ordered As2Te1.5S1.5 (space group P1)
functional: HISS
band gap calculated with HISS: 1.27 eV
computed HISS minimum direct gap minus fundamental gap: 0.32 eV

Rb2SnTe4(2 1 -3) (space group P21/c)
functional: r²SCAN+rVV10
remark: perhaps lowered by a distortion
surface energy: 0.24 J m⁻²

MgZr3N2Cl6 (space group P3m1)
functional: vdW-DF-cx
theoretical density: 3.77 g/cm³
energy relative to competing phases: 18 meV/atom
total DOS at the Fermi energy: 0.08 per eV per atom

Li2SrSiTe4 (space group P3121)
functional: r²SCAN+rVV10
atomic volume: 31.1 Å³/atom

GaAsHCl (space group P3m1)
functional: r2SCAN meta-GGA
computed Kane energy parameter of the lowest vertical band-to-band transition: 11.95 eV

LaTcO5 (space group Cmcm)
functional: r²SCAN with independent particles and HSE06's gap, at 589 nm
birefringence Δn at 589 nm for a photon energy below the direct gap: 0.209
refractive index n at 589 nm (below the direct band gap): 2.26

In2TiSe5 (space group P-1), (001) surface
functional: r²SCAN+rVV10
ionization potential: 6.03 eV

CdSn2TeO8 (space group C2/c)
functional: r2SCAN meta-GGA
net magnetic moment μ: 0.00 μ_B/atom

ordered AlAs0.25P0.75 (space group P63mc)
functional: r²SCAN+rVV10
net magnetic moment μ: 0.00 μ_B/atom

ThBi2 (space group P4/nmm)
functional: r²SCAN+rVV10
net magnetic moment μ: 0.00 μ_B/atom

magnesium metaborate (space group I-4)
functional: r2SCAN meta-GGA
theoretical density: 3.16 g/cm³
energy relative to competing phases: 50 meV/atom
cohesion energy: 6.35 eV/atom

Sm4Si2O7Te3 (space group I41/amd)
functional: r²SCANh, of the electrons alone, at long wavelengths
optical refractive index: 2.428
birefringence Δn: 0.042

Pd5GaI2 (space group I4/mmm)
functional: r2SCAN meta-GGA
net magnetic moment μ: 0.00 μ_B/atom

CuNi6O8 (space group Fm-3m)
functional: r2SCAN meta-GGA
E_form: -1.02 eV/atom

TlCuZrSe3 (space group Cmcm)
functional: r2SCAN meta-GGA
theoretical density: 6.84 g/cm³
energy relative to competing phases: -19 meV/atom
cohesion energy: 4.24 eV/atom

VMo4GeB2 (space group I4/mcm)
functional: r2SCAN meta-GGA
atomic volume: 12.5 Å³/atom

La2Np3O8Se (space group P-3m1)
functional: r²SCAN+U
rigidity modulus: 55 GPa
modulus of elasticity in tension: 147 GPa

GeMo4Se8(1 0 0) (space group F-43m)
functional: r²SCAN+rVV10
surface energy: 0.59 J m⁻²

ZrNi2B2C (space group I4/mmm)
functional: r2SCAN meta-GGA
rigidity modulus: 82 GPa
modulus of elasticity in tension: 219 GPa

KLiV2Si4O12 (space group C2/m)
functional: r²SCAN+U
atomic volume: 11.7 Å³/atom

Nb2SiTe4 (space group P21/c)
functional: r²SCAN+rVV10
theoretical density: 6.65 g/cm³
energy relative to competing phases: -30 meV/atom
cohesion energy: 4.62 eV/atom

YSc2N3 (space group P-3m1)
functional: HSE06 hybrid DFT
lattice thermal conductivity (LTC) along the highest-LTC direction, HSE06-BTE, 300 K: 16.77 W/m-K
κL enhancement of the isotopically pure crystal over natural abundance at 300 K in HSE06: 0 %

PbLaGaTiO6(02-21) (space group R3)
functional: r2SCAN meta-GGA
surface energy: 0.94 J m⁻²

Tl2Cu2SnSe4 (space group Ibam), temperature: 300
functional: Boltzmann equation in PET-MAD, on a structure that the potential relaxed and DFT didn't
MLIP-predicted mean relative line width of the phonon modes at 300 K from the Peierls-Boltzmann equation: 34.27 %

palladium(IV) oxide (space group Fd-3m)
functional: HSE06 hybrid DFT
computed Eg: 3.20 eV

Mg2Pt3O8 (space group R-3m)
functional: r2SCAN meta-GGA
E_form: -1.34 eV/atom

Re3Si4Te3 (space group Im-3m)
functional: HSEsol
net magnetic moment μ: 0.00 μ_B/atom

Ru3Ir (space group P63/mmc)
functional: r2SCAN meta-GGA
net magnetic moment μ: 0.00 μ_B/atom

ordered Sn0.75Ge0.25O2(0 1 0) (space group Cmmm)
functional: r2SCAN meta-GGA
surface energy: 1.26 J m⁻²

CuCrSnS3 (space group Pnma)
functional: r²SCAN+rVV10
rigidity modulus: 33 GPa
modulus of elasticity in tension: 81 GPa

ScFeC2 (space group P4/nmm)
functional: r2SCAN meta-GGA
maximum local magnetic moment: 2.14 μB
magnetization: 0.00 T
absolute DOS spin polarization at EF: 0.00 %
energy gain of the FM state over the most stable alternative spin configuration: -73 meV per magnetic atom

Cu3FeTa3O12 (space group R-3), temperature: 300
functional: Boltzmann equation in PET-OMat, on a structure that the potential relaxed and DFT didn't
remark: without scattering by spins
κL along b at 300 K (BTE, MLIP): 7.59 W/m-K
lattice thermal conductivity along the c axis at 300 K (BTE, MLIP): 9.21 W/m-K